First-principles data

Within r2SCAN+rVV10, rutile TiO2 with 1 Sr for Ti and 2 Ta for Ti in 16 formula units (lowest arrangement found, stress-free, space group P1, the ideal rutile cell's axes a ≤ b) (remark: not checked against measurements; the rutile cell can't hold a distortion that may lower it; the cell is polar, so this may be a frozen ferroelectric's response; undoped rutile TiO2 comes out much too soft; includes local shifts around the defects) is found to have a point-charge polarization with formal ionic charges of 12.0 μC cm⁻².
Within LAK on r2SCAN geometries, an O atom (bonded to 3 In at 2.12 to 2.15 Å) in amorphous In-Ga oxide (In:Ga = 2:1) (defect-free, quenched sample 5) (remark: such values missed their lab check; a learned potential made the glass) is found to have a ¹⁷O C_Q of 4.38 MHz.
Within HISS + one-dimensional multiphonon theory with HSE06 coupling, F on O's site next to a vacancy of Ga in β-Ga2O3 (C2/m) (on the Ga site with 4 O neighbours at a mean 1.84 Å and the O site with 3 Ga neighbours at a mean 1.91 Å, net spin 3 μB at charge +1 and 2 μB at charge 0, in a metastable form at charge +1) (remark: the carrier changes its orbital on the way; the host also self-traps holes; from an extrapolated curve; such values missed their lab check badly, and real capture can be far faster) is found to have a hole capture cross section by direct multiphonon emission at 300 K for the defect in charge state 0 of 7.7e-15 cm².
Aluminum-site potassium in ordered In<sub>0.125</sub>Al<sub>0.875</sub>N (Cm) (chemically ordered alloy, 2a site, 4 N neighbors, mean bond length 1.91 Å) was studied in DD-RSH-CAM (remark: a lower state may be missing; a further charge may be stable), where its upper limit of the stable charge-state range equals 1 e and its lowest stable charge state equals -2 e.
the gas-phase dissociative ionization e⁻ + TiCl3(dmae) → TiCl3 + dmae⁺ (rearranged) + 2 e⁻ (dmae: 2-dimethylaminoethoxo) was studied in B2GP-PLYP-D3(BJ)//ωB97X-D3(BJ) (remark: not checked against measurements), where its E<sub>th</sub> (thermochemical, 0 K) equals 9.35 eV.
Within HSE06 ΔSCF on r2SCAN+rVV10 geometries, a surface Zn atom (bonded to 4 O, and to Cl of the adsorbate; 1.1 Å below the adsorbate-free surface's top heavy atom) beside intact adsorbed HfCl4 on hydroxylated wurtzite ZnO(0001), with 5.6 bridging OH per nm² (coverage 0.92 per nm²) (remark: its lab check passed, but had no case like this; the slab has an unscreened polarization field; the slab's own field lowers the top's lines by roughly 0.2 eV against the substrate's; its calibration, in a metal, may not carry over; a bond of the surface opens) is found to have a Zn 2p3/2 BE (vs. E<sub>vac</sub> of the adsorbate-free surface, one-point calibration to experiment) of 1024.46 eV.
Within transition-state theory with Eckart tunneling on r2SCAN-D4//ωB97X-D3(BJ), the gas-phase reaction B(CH<sub>3</sub>)<sub>3</sub> + HBr → BBr(CH<sub>3</sub>)<sub>2</sub> + CH<sub>4</sub> (remark: the same calculation in ωB97M-V missed its lab check on rates) is found to have a common logarithm of the high-pressure limiting rate coefficient in cm³ molecule⁻¹ s⁻¹ at 100 °C of -20.7, a common logarithm of the high-pressure limiting rate coefficient in cm³ molecule⁻¹ s⁻¹ at 200 °C of -19.1, a common logarithm of the high-pressure limiting rate coefficient in cm³ molecule⁻¹ s⁻¹ at 300 °C of -18.1 and a common logarithm of the high-pressure limiting rate coefficient in cm³ molecule⁻¹ s⁻¹ at 400 °C of -17.3.
Within r2SCAN molecular dynamics, one impact of a neutral 50 eV Ar atom on clean (110) surface of tungsten (θ<sub>i</sub> = 55° from the normal, impact parameters b<sub>1</sub> = 1.28 Å and b<sub>2</sub> = 1.59 Å (both top-layer W), T<sub>s</sub> = 0 K) (remark: one trajectory, not a mean) is found to have a residual kinetic energy of the retained atoms when the run ends at 168 fs of 2.51 eV, a final potential energy gain after 168 fs of 2.08 eV and an accumulated damping loss E<sub>damp</sub> to the surrounding solid at the last time step (t = 168 fs) of 0.25 eV.